[r2SCAN+rVV10] NbW3Se5Te3 (space group #156): density of states within about 0.4 eV of the Fermi energy = 0.253 states/eV per atom
[HSE06] kesterite Cu2ZnSnS4, Re on the Cu site (site 2 of 2), 1 in 8 (remark: doubtful: it includes the strain energy of another functional's geometry): ΔE_sub = 4.0 eV
[HSE12s+SOC] ordered In0.8Ga0.2P0.8Sb0.2 (space group #44), (100) surface plane, 8.4 Å film: calculated min. direct gap = 1.195 eV
[r2SCAN] Ti2InN (space group R3m), neutral H interstitial, 28-atom cell, from the pure elements: energy of formation = -0.1 eV
[r2SCAN] Ta3IrRh2 (space group #123), (101) surface plane, 8.3 Å film: calculated VBM–CBM gap = 0.0 eV
[LDA] Hg3STe2 (space group #36), (100) surface plane, 20.0 Å film: ionization potential = 5.2 eV
[TM] SrMoF6 (space group #225), neutral Mo vacancy, 32-atom cell, from the pure elements (remark: doubtful: it includes the strain energy of another functional's geometry): energy of formation = 13.7 eV
[PBEsol] KAu2PSe4 (space group #23), Sb on the P site, 1 in 4: calculated maximum bandgap in the neighbourhood of the Fermi energy = 0.254 eV, calculated electronic gap between occupied and empty levels = 0.254 eV
[PBEsol] Ag3MnP2O8 (space group #2), neutral O vacancy (site 4 of 4), 42-atom cell, from the pure elements: energy of formation = 3.5 eV
[HSEsol] CsPo (space group #194), (11-20) surface plane, 6.2 Å film: calculated VBM–CBM gap = 0.0 eV
[LDA] Y3GeC (space group #63) (remark: doubtful: it includes the strain energy of another functional's geometry): formation energy = -0.6 eV atom⁻¹
[r2SCAN] IrCo2Ga (space group #216), (110) surface plane, 6.2 Å film: surface energy = 1.8 J/m2
[PBEsol] LaAlTa2O8 (space group #8), neutral Ta vacancy (site 1 of 2), 24-atom cell (remark: doubtful): calculated maximum bandgap in the neighbourhood of the Fermi energy = 2.776 eV, calculated electronic gap between occupied and empty levels = 0.509 eV
[r2SCAN] LaSb, slab cut parallel to the (110) plane, about 15 Å thick: calculated VBM–CBM gap = 0.0 eV
[BEEF-vdW] MnCuGa (space group #194), (10-10) surface plane, 10.6 Å film: vacuum work function = 4.8 eV
[r2SCAN+SOC] YPt4Ge (space group #51), (001) surface plane, 6.8 Å film (remark: doubtful): density of states within about 0.2 eV of the Fermi energy = 0.421 states/eV per atom
[SOGGA] AuAg (space group #164), neutral interstitial He atom, 36-atom cell (remark: doubtful): density of states within about 0.4 eV of the Fermi energy = 0.329 states/eV per atom
[LDA] La3CuGeS7 (space group #173), P on the S site (site 2 of 3), 1 in 14 (remark: doubtful: it includes the strain energy of another functional's geometry): ΔE_sub = 2.9 eV
[SevenNet-l3i5 (machine-learned potential)] LaY3Ag4O4 (space group I4mm): polycrystalline shear modulus in the Voigt-Reuss-Hill approximation = 10.49 GPa, aggregate Young's modulus Y (VRH) = 30.04 GPa, highest zone-center phonon frequency of the computed cell = 541.6 cm-1, E_mix (ref. LaAgO and YAgO, both P4/nmm) = 13.75 meV per atom, Voigt-Reuss-Hill Poisson ratio ν_VRH = 0.431
[LDA+U] MgZn5S4Se2 (space group Cm): calculated maximum bandgap in the neighbourhood of the Fermi energy = 2.037 eV, calculated electronic gap between occupied and empty levels = 2.037 eV
[PBEsol] InAl2NP2 (space group #119), C on the N site, 1 in 5: calculated electronic gap between occupied and empty levels = 0.000 eV
[HSE06] GeBi4STe6 (space group #164): calculated maximum bandgap in the neighbourhood of the Fermi energy = 0.779 eV, calculated electronic gap between occupied and empty levels = 0.779 eV
[PBEsol] Sc3Ti5N8 (space group #166), neutral Ti on the Sc site, 32-atom cell: density of states within about 0.4 eV of the Fermi energy = 0.364 states/eV per atom
[HSE06] Nb5Si4 (space group #193), Pb on the Si site (8-fold site), 1 in 16: ΔE_sub = 4.4 eV